Simulation summary

| Formula | Symmetry | Case | Method | Remark | Result | expt. |
|---|---|---|---|---|---|---|
| Ti2MnTe6 | C2/m | sheet, 1 layer | LDA | - | average DOS within approximately ±0.2 eV of the Fermi level 0.472 states/eV per atom; near-E_F spin polarization 11.72 %; largest atomic spin magnetic moment 3.449 μB | - |
| stannite copper zinc germanium selenide | - | - | HISS | doubtful | calculated largest eigenvalue gap in the neighborhood of the Fermi level 1.237 eV | Cu2ZnGeSe4 (phase not stated): band gap 1.6 eV (direct) |